Simulation summary

Crystal  Case  Theory  Remark  Result
clean (110) facet of W  reaction Si2Cl6 → Si(SiCl3)Cl2* + Cl* at a full inhibitor layer of (dimethylamino)trimethylsilane (bound by SiMe3(NMe2) → SiC5H14N* + ½ H2; 2.0 per nm²), 1.48 nm² of surface per supercell  optB88-vdW//r2SCAN+rVV10  not checked against measurements; from a constrained structure, not a true saddle; the inhibitors move aside, over an unknown barrier; the top may be a constrained point on the way into the layer  energy of the transition state with respect to the separated reactants 0.33 eV; inhibitor-induced shift in transition-state energy (inhibited minus uninhibited surface, each at its best site) 0.90 eV
low-density amorphous InGaZnO4 (4.75 g/cm³)  Ga atom (bonded to 4 O; 3.76 Å from the defect) at an O vacancy (charge +2; the missing O was bonded to 2 In and 1 Ga; nearest metals Ga at 2.0 Å, In at 2.4 Å, Zn at 2.8 Å, Ga at 2.8 Å and In at 2.8 Å)  DFT-r2SCAN  such values missed their lab check; a learned potential made the glass; includes a lasting rearrangement of the glass  ⁷¹Ga NMR quadrupolar coupling parameter C_Q 19.6 MHz; asymmetry parameter η of the electric field gradient tensor 0.31
an isolated pair of neutral Y and Zr atoms  lowest electronic state found, relative to the separate atoms  scalar-relativistic r2SCAN  not checked against measurements  interaction energy ΔE_int at 0.3 Å 9657.9 eV; interaction energy ΔE_int at 0.35 Å 6461.2 eV; interaction energy ΔE_int at 0.4 Å 4556.0 eV; interaction energy ΔE_int at 0.45 Å 3297.8 eV; interaction energy ΔE_int at 0.5 Å 2353.6 eV; interaction energy ΔE_int at 0.6 Å 1288.3 eV
diamond-cubic Ge  titanium on a lattice site, charge-state-specific ground-state geometry  DFT-r2SCAN  -  relaxation volume ΔV_rel of the -1 charge state, Fermi energy at the valence band edge 9.0 Å³; charge-state -1 relaxation volume, Fermi level pinned to the conduction band edge 1.5 Å³; biaxial strain coefficient of the defect formation energy ((001) plane, tensile positive), lowest value over all orientations, charge state -1, Fermi energy at the valence-band edge -66 meV/%; biaxial strain coefficient of the defect formation energy ((001) plane, tensile positive), highest value over all orientations, charge state -1, Fermi energy at the valence-band edge -46 meV/%; dE_f/dε for uniaxial stress ∥ [110] (ε > 0 in tension, q = -1, E_F = E_VBM, min. over orientations) -32 meV/%; max. dE_f/dε over orientations (uniaxial stress ∥ [110], tensile ε > 0, q = -1, E_F = E_VBM) -22 meV/%